formula & space group & system & method & remark & result \\
\hline
YIn3 & - & (111) film, about 10 Å thick, with Al for the outermost In & PBE & - & computed energy gap 0.00 eV \\
GaAlSb2 (gallium aluminum antimonide) & R3m & (11-20)-oriented surface, film 6.5 angstroms in thickness & PBEsol & - & mean NN distance 2.655 Å; film thickness measured between the outermost atomic centers 4.905 Å; minimum nearest-neighbour distance 2.640 Å \\
RuRh3 & Pm-3m & - & PET-OMAD-S (machine-learned potential) & - & formation energy from the elements 0.05 eV atom⁻¹ \\
zirconium chloronitride & R-3m & nanosheet, 2 layers thick & r²SCAN+rVV10 & - & energy of cleavage 0.25 J m-2 \\
PtAu3 intermetallic & C2/m & (010)-oriented surface, film 5.7 angstroms in thickness & PBEsol & doubtful & density of states within about 0.2 eV of the Fermi energy 0.394 states/eV per atom \\
K2ReICl5 & I4mm & - & HSE06 & - & net spin moment 0.33 μ_B/atom \\
Sb8Te7S5 & - & sheet & PBE & - & mean NN distance 2.688 Å; distance between the outermost atomic planes 5.799 Å; a 8.314 Å; cell length b 11.01 Å; mean separation ⟨d⟩ between tellurium and its 3 closest neighbors 3.042 Å; mean separation ⟨d⟩ between sulfur and its 3 closest neighbors 2.742 Å \\
WRuO4 (tungsten ruthenium oxide) & Cmmm & (010)-oriented surface, film 10.3 angstroms in thickness & PBEsol & - & mean NN distance 1.943 Å; film thickness measured between the outermost atomic centers 9.543 Å; minimum nearest-neighbour distance 1.925 Å \\